The reaction MoF6 → MoF4* + F* + F* (in which further bonds part too) on clean TiC(100) (lateral cell area: 1.21 nm²) was studied in r2SCAN+rVV10 (remark: other bonds change too; the saddle covers only part of the step; the saddle may be that of another motion), where its d_TS(Mo–F) of the bond cleaved in the reaction equals 2.11 Å, its minimum possible magnitude of the transition state's imaginary frequency equals 103 1/cm and its zero-point energy of the transition state less that of the separated reactants equals 0.03 eV.
Within r2SCAN+rVV10, the reaction F* + MoCl5 → Cl* + MoFCl4 on amorphous Si₃N₄ surface with 4.3 F atoms and 4.3 NH groups per nm² (lateral cell area: 1.16 nm²) (remark: one patch of a glass that a learned potential made; the slab has a lower form) is found to have a d_TS(Mo–F) of the bond formed in the reaction of 2.04 Å, a d_TS(Cl–Si) of the bond formed in the reaction of 2.37 Å, a d_TS(F–Si) of the bond cleaved in the reaction of 2.11 Å and a minimum possible magnitude of the transition state's imaginary frequency of 135 1/cm.